Simulation summary

HSE06+BSE gives gamma-silicon nitride a reflectance R at λ = 589 nm of 15.32 % and a real part of the complex refractive index at 589 nm of 2.286. Measurements on Si3N4 (hexagonal) find a refractive index of 2.04 (at 589.3 nm). PBEsol gives Bi2SbS2 (space group C2/m) a reflectance R at λ = 589 nm of 53.24 %, a real part of the complex refractive index at 589 nm of 5.259, an imaginary part of the refractive index at 589 nm of 2.411, a real part of the complex refractive index at 193 nm of 0.819 and an imaginary part of the refractive index at 193 nm of 1.885. PBEsol predicts that HfVSi4C6 (space group Cm) has a reflectance R at λ = 589 nm of 35.88 %, a real part of the complex refractive index at 589 nm of 3.863, an imaginary part of the refractive index at 589 nm of 0.672, a real part of the complex refractive index at 193 nm of 2.025 and an imaginary part of the refractive index at 193 nm of 1.787. PBEsol gives Ti4AlGa (space group Cmmm, orthorhombic) a reflectance R at λ = 589 nm of 58.24 %, a real part of the complex refractive index at 589 nm of 3.292, an imaginary part of the refractive index at 589 nm of 3.621, a real part of the complex refractive index at 193 nm of 1.577 and an imaginary part of the refractive index at 193 nm of 2.518. PBEsol predicts that Hf3GeO (space group Cmcm, orthorhombic) (-2.4% uniaxial strain along [100]) has a reflectance R at λ = 589 nm of 49.12 %, a real part of the complex refractive index at 589 nm of 3.159, an imaginary part of the refractive index at 589 nm of 2.746, a real part of the complex refractive index at 193 nm of 1.813 and an imaginary part of the refractive index at 193 nm of 1.865. r²SCAN predicts that magnesium aluminate spinel has a reflectance R at λ = 589 nm of 6.532 %, a real part of the complex refractive index at 589 nm of 1.687, an imaginary part of the refractive index at 589 nm of 0.000, a real part of the complex refractive index at 193 nm of 1.992 and an imaginary part of the refractive index at 193 nm of 0.117. As measured, it has a refractive index of 1.718 (spinel, at 589 nm, red gem spinel). PBEsol predicts that Pb2SnS3 (space group Pmmn, orthorhombic) has a reflectance R at λ = 589 nm of 50.29 %, a real part of the complex refractive index at 589 nm of 4.984, an imaginary part of the refractive index at 589 nm of 2.073, a real part of the complex refractive index at 193 nm of 1.001 and an imaginary part of the refractive index at 193 nm of 1.609. r²SCAN gives GeSnTe2 (space group P4/mmm, tetragonal) a reflectance R at λ = 589 nm of 70.94 %, a real part of the complex refractive index at 589 nm of 3.471, a real part of the complex refractive index at 193 nm of 1.572 and an imaginary part of the refractive index at 193 nm of 1.381. PBEsol predicts that In4PAs2Sb (space group I-4, tetragonal) has a reflectance R at λ = 589 nm of 39.64 %, a real part of the complex refractive index at 589 nm of 3.692, an imaginary part of the refractive index at 589 nm of 1.565, a real part of the complex refractive index at 193 nm of 0.924 and an imaginary part of the refractive index at 193 nm of 2.256. PBEsol gives FeCo2Ga3 (space group P4/mmm, tetragonal) a reflectance R at λ = 589 nm of 52.39 %, a real part of the complex refractive index at 589 nm of 2.567 and an imaginary part of the refractive index at 193 nm of 3.556. PBEsol gives Ba3SrNi2Sb2O12 (space group P-4m2) (on the lattice of Ba3SrNi2Bi2O12) (remark: doubtful: two programs disagree under PBEsol) a reflectance R at λ = 589 nm of 29.07 %. r²SCAN gives Pt3AgCd2 (space group P4/mmm, tetragonal) a reflectance R at λ = 589 nm of 56.78 %, a real part of the complex refractive index at 589 nm of 2.416, an imaginary part of the refractive index at 589 nm of 3.270, a real part of the complex refractive index at 193 nm of 1.345 and an imaginary part of the refractive index at 193 nm of 1.648. MS-B86bl gives rhombohedral phosphorus (-3% biaxial strain in the (0001) plane) a reflectance R at λ = 589 nm of 58.12 %, a real part of the complex refractive index at 589 nm of 4.825, an imaginary part of the refractive index at 589 nm of 3.486, a real part of the complex refractive index at 193 nm of 1.409 and an imaginary part of the refractive index at 193 nm of 3.313. When unstrained P (I-43m) is measured, the refractive index is 2.1442 (at 589 nm, isotropic form). PBEsol gives TaWCo6 (space group I4mm) a reflectance R at λ = 589 nm of 65.55 %, a real part of the complex refractive index at 589 nm of 4.746, an imaginary part of the refractive index at 589 nm of 4.700, a real part of the complex refractive index at 193 nm of 1.041 and an imaginary part of the refractive index at 193 nm of 2.456. r²SCAN predicts that SrMgSn2Se4 (space group Cmmm, orthorhombic) (+3% biaxial strain in the (100) plane, other dimensions held) has a reflectance R at λ = 589 nm of 47.30 %, a real part of the complex refractive index at 589 nm of 4.012, an imaginary part of the refractive index at 589 nm of 2.310, a real part of the complex refractive index at 193 nm of 1.473 and an imaginary part of the refractive index at 193 nm of 1.703. PBEsol gives TiWNiAl5 (space group P2, monoclinic) (-1.5% uniaxial strain along [010]) a reflectance R at λ = 589 nm of 46.88 %, a real part of the complex refractive index at 589 nm of 3.420, an imaginary part of the refractive index at 589 nm of 2.493, a real part of the complex refractive index at 193 nm of 1.567 and an imaginary part of the refractive index at 193 nm of 2.880. PBEsol gives V2MoPb (space group Ama2, orthorhombic) a reflectance R at λ = 589 nm of 61.52 % and a real part of the complex refractive index at 193 nm of 1.791. r²SCAN gives RuCo2CuAl4 (space group R-3m, rhombohedral) a reflectance R at λ = 589 nm of 52.92 %, a real part of the complex refractive index at 589 nm of 2.149, an imaginary part of the refractive index at 589 nm of 2.888, a real part of the complex refractive index at 193 nm of 2.147 and an imaginary part of the refractive index at 193 nm of 2.416. PBEsol gives NbPdNi2Si4 (space group Pm, monoclinic) (on the lattice of HfPdNi2Si4) a reflectance R at λ = 589 nm of 50.23 %, a real part of the complex refractive index at 589 nm of 3.473, an imaginary part of the refractive index at 589 nm of 2.811, a real part of the complex refractive index at 193 nm of 1.846 and an imaginary part of the refractive index at 193 nm of 2.705. r²SCAN predicts that Cu6SnO8 (space group Fm-3m) (at 3 GPa) has a reflectance R at λ = 589 nm of 17.78 %, a real part of the complex refractive index at 589 nm of 2.321, an imaginary part of the refractive index at 589 nm of 0.512, a real part of the complex refractive index at 193 nm of 1.618 and an imaginary part of the refractive index at 193 nm of 1.189. SOGGA gives Cu3SbTe4 (space group P-43m, cubic) a reflectance R at λ = 589 nm of 42.67 %, a real part of the complex refractive index at 589 nm of 2.915, an imaginary part of the refractive index at 589 nm of 2.238, a real part of the complex refractive index at 193 nm of 1.454 and an imaginary part of the refractive index at 193 nm of 1.875. MVS gives zirconium disilicide (space group Cmcm, orthorhombic) a reflectance R at λ = 589 nm of 51.74 %, a real part of the complex refractive index at 589 nm of 4.094, an imaginary part of the refractive index at 589 nm of 2.826, a real part of the complex refractive index at 193 nm of 1.910 and an imaginary part of the refractive index at 193 nm of 2.809. In the lab, ZrSi2 (Cmcm) shows a refractive index of 3.544. OFR2 predicts that Sr2TcO4 (space group I4/mmm, tetragonal) has a reflectance R at λ = 589 nm of 2.450 %, a real part of the complex refractive index at 589 nm of 1.361, an imaginary part of the refractive index at 589 nm of 0.079, a real part of the complex refractive index at 193 nm of 2.469 and an imaginary part of the refractive index at 193 nm of 0.940. SCAN gives W2Pt2S3Se5 (space group Pm, monoclinic) a reflectance R at λ = 589 nm of 40.90 %, a real part of the complex refractive index at 589 nm of 4.016, an imaginary part of the refractive index at 589 nm of 1.423, a real part of the complex refractive index at 193 nm of 2.233 and an imaginary part of the refractive index at 193 nm of 1.914.